Simulation summary

DFT-PBE predicts that antiperovskite Mn3InC has a density of states within about 0.2 eV of the Fermi energy of 1.049 states/eV per atom, a spin polarisation near the Fermi level of -54.63 %, a largest atomic spin magnetic moment of 2.079 Bohr magnetons, a direction-averaged Drude plasma frequency of 2.386 eV and a directionally averaged resistivity–mean free path product of 13.27 10⁻¹⁶ Ω m². DFT-PBEsol gives Pb4C3Ge (space group P-4m2) (+3% biaxial strain in the (001) plane) a density of states within about 0.2 eV of the Fermi energy of 0.212 states/eV per atom and an avg. in-plane stress (+ = tension) of 2.690 GPa. DFT-r2SCAN predicts that TaSi4C5 (space group P3m1) has a density of states within about 0.2 eV of the Fermi energy of 0.229 states/eV per atom. DFT-r2SCAN predicts that Nb2V2WMo (space group C2/m) has a density of states within about 0.2 eV of the Fermi energy of 0.458 states/eV per atom. DFT-r2SCAN predicts that PtNi3GeSi3 (space group Pm) has a density of states within about 0.2 eV of the Fermi energy of 0.272 states/eV per atom. DFT-PBE predicts that Sn2CGe (space group P-4m2) has a density of states within about 0.2 eV of the Fermi energy of 0.188 states/eV per atom, an average Fermi velocity of 3.724 10⁵ m/s, a Voigt–Reuss–Hill shear modulus of 36.61 GPa, an E_Hill of 93.25 GPa, an elastic constant C11 of 112.3 GPa and an elastic constant C12 of 44.64 GPa. DFT-PBE gives Ag3In (space group Cmmm) a density of states within about 0.2 eV of the Fermi energy of 0.301 states/eV per atom. r2SCAN+rVV10 predicts that Zn2SeTe (space group C2/m) has a density of states within about 0.2 eV of the Fermi energy of 0.238 states/eV per atom. DFT-r2SCAN gives TiPtSSe3 (space group P3m1) a density of states within about 0.2 eV of the Fermi energy of 0.261 states/eV per atom. revPBE+D3(BJ) gives In2PI (space group R-3m) (at 4.5 GPa) a density of states within about 0.2 eV of the Fermi energy of 0.442 states/eV per atom and an average Fermi velocity of 7.023 10⁵ m/s. DFT-PBE predicts that Ba2Hf2Se3Te3 (space group P-6m2) (at 3 GPa) has a density of states within about 0.2 eV of the Fermi energy of 0.295 states/eV per atom. DFT-PBE gives Ta2CrSi6 (space group C222) a density of states within about 0.2 eV of the Fermi energy of 0.398 states/eV per atom. DFT-PBE predicts that GeTiCSn (space group Pmm2) (on the lattice of GeSiCSn) has a density of states within about 0.2 eV of the Fermi energy of 0.528 states/eV per atom and an average Fermi velocity of 4.692 10⁵ m/s. DFT-PBEsol gives AuCuSn2 (space group P-3m1) (-2.4% biaxial strain in the (10-10) plane, other dimensions held) a density of states within about 0.2 eV of the Fermi energy of 0.299 states/eV per atom, an average Fermi velocity of 11.86 10⁵ m/s, an energy relative to the unstrained structure of 16.14 meV atom⁻¹ and an avg. in-plane stress (+ = tension) of -5.663 GPa. DFT-PBE gives Ni5Pd3 (space group I4/mmm) (-1% biaxial strain in the (001) plane) a density of states within about 0.2 eV of the Fermi energy of 1.642 states/eV per atom, a spin polarisation near the Fermi level of -80.16 %, a largest atomic spin magnetic moment of 0.856 Bohr magnetons, an energy relative to the unstrained structure of 2.000 meV atom⁻¹ and an avg. in-plane stress (+ = tension) of -2.223 GPa. DFT-r2SCAN gives TaNb4N5 (space group Amm2) (+1.6% biaxial strain in the (001) plane, other dimensions held) a density of states within about 0.2 eV of the Fermi energy of 0.059 states/eV per atom, an energy relative to the unstrained structure of 14.02 meV atom⁻¹ and an avg. in-plane stress (+ = tension) of 12.74 GPa. WC predicts that TbTe2 (space group P4/nmm) has a density of states within about 0.2 eV of the Fermi energy of 2.366 states/eV per atom, a spin polarisation near the Fermi level of -92.88 % and a largest atomic spin magnetic moment of 5.720 Bohr magnetons. DFT (LDA) predicts that 1T-TiSe2 (at 4.5 GPa) has a density of states within about 0.2 eV of the Fermi energy of 0.322 states/eV per atom and an average Fermi velocity of 4.943 10⁵ m/s. optB86b-vdW gives delta2-MoN (at 2.5 GPa) a density of states within about 0.2 eV of the Fermi energy of 0.475 states/eV per atom and an average Fermi velocity of 6.861 10⁵ m/s. DFT-PBEsol gives BaFe2TiO6 (space group P4/mmm) (on the lattice of BaFe2ZrO6) (remark: doubtful) a density of states within about 0.2 eV of the Fermi energy of 0.637 states/eV per atom, a spin polarisation near the Fermi level of -73.35 % and a largest atomic spin magnetic moment of 2.477 Bohr magnetons. DFT (LDA) gives Pt3Ni3Ge2Si (space group Pm) a density of states within about 0.2 eV of the Fermi energy of 0.259 states/eV per atom. DFT-PBE gives Zr3NbN4 (space group Cmmm) a density of states within about 0.2 eV of the Fermi energy of 0.378 states/eV per atom. DFT-PBE gives Au2AgSn (space group P-6m2) (-2% biaxial strain in the (0001) plane) a density of states within about 0.2 eV of the Fermi energy of 0.421 states/eV per atom. DFT-r2SCAN predicts that Zr4CdAlC2 (space group P-6m2) (+1.5% biaxial strain in the (0001) plane) has a density of states within about 0.2 eV of the Fermi energy of 0.518 states/eV per atom.